{"compound": "Pb2Ta2O7", "space_group": "No. 46", "method": "HSE06", "electronic permittivity": 5.32, "lowest optical vibration at Γ [cm⁻¹]": 0, "highest vibration at Γ, with the longitudinal shift [cm⁻¹]": 890}
{"compound": "AgC4N3", "space_group": "No. 46", "method": "r2SCAN", "electronic permittivity": 3.23, "lowest optical vibration at Γ [cm⁻¹]": 34, "highest vibration at Γ, with the longitudinal shift [cm⁻¹]": 2299}
{"compound": "TlScSe2", "space_group": "No. 166", "method": "r2SCAN", "electronic permittivity": 8.95}
{"compound": "NaLi(BF4)2", "space_group": "No. 81", "method": "r2SCAN", "electronic permittivity": 1.54}
{"compound": "elpasolite K2NaScF6", "space_group": "Fm-3m", "method": "r2SCAN", "electronic permittivity": 2.03, "lowest optical vibration [cm⁻¹]": -66, "highest vibration at Γ, with the longitudinal shift [cm⁻¹]": 585}
{"compound": "ZrBr4", "space_group": "No. 13", "method": "r2SCAN", "electronic permittivity": 3.87}
{"compound": "CrO3", "space_group": "No. 40", "method": "r2SCAN", "electronic permittivity": 3.74, "lowest optical vibration at Γ [cm⁻¹]": 64, "highest vibration at Γ, with the longitudinal shift [cm⁻¹]": 1105, "mean frequency of the polar vibrations [cm⁻¹]": 273}
{"compound": "Na2TiWO6", "space_group": "No. 2", "method": "HSE06", "electronic permittivity": 3.54, "lowest optical vibration at Γ [cm⁻¹]": 72, "highest vibration at Γ, with the longitudinal shift [cm⁻¹]": 900}
{"compound": "NaCaAs", "space_group": "P4/nmm", "method": "r2SCAN", "electronic permittivity": 7.53, "lowest optical vibration at Γ [cm⁻¹]": 94, "highest vibration at Γ, with the longitudinal shift [cm⁻¹]": 242, "mean frequency of the polar vibrations [cm⁻¹]": 141}
{"compound": "Li2GeO3", "space_group": "Cc", "method": "r2SCAN", "electronic permittivity": 2.87, "lowest optical vibration at Γ [cm⁻¹]": 140, "highest vibration at Γ, with the longitudinal shift [cm⁻¹]": 892, "mean frequency of the polar vibrations [cm⁻¹]": 319}
{"compound": "RbLaO2", "space_group": "R-3m", "method": "r2SCAN", "electronic permittivity": 3.53, "lowest optical vibration [cm⁻¹]": 63, "top vibration frequency [cm⁻¹]": 474}
{"compound": "Li2GeF6", "space_group": "Fm-3m", "method": "HSE06", "electronic permittivity": 1.90, "lowest optical vibration at Γ [cm⁻¹]": -224, "highest vibration at Γ, with the longitudinal shift [cm⁻¹]": 702}
{"compound": "TlCuHfSe3", "space_group": "No. 63", "method": "r2SCAN", "electronic permittivity": 10.44, "lowest optical vibration [cm⁻¹]": 27, "highest vibration at Γ, with the longitudinal shift [cm⁻¹]": 220, "largest principal refractive index": 3.39, "mean Born charge of Tl [e]": 2.39}
{"compound": "La(CN2)F", "space_group": "No. 63", "method": "HSE06", "electronic permittivity": 3.83, "lowest optical vibration at Γ [cm⁻¹]": 94, "highest vibration at Γ, with the longitudinal shift [cm⁻¹]": 2252}
{"compound": "Li2AlCl5", "space_group": "No. 4", "method": "r2SCAN", "electronic permittivity": 2.46}
{"compound": "Bi4Si9O24", "space_group": "No. 174", "method": "r2SCAN", "electronic permittivity": 3.08, "lowest optical vibration at Γ [cm⁻¹]": 47, "highest vibration at Γ, with the longitudinal shift [cm⁻¹]": 1178}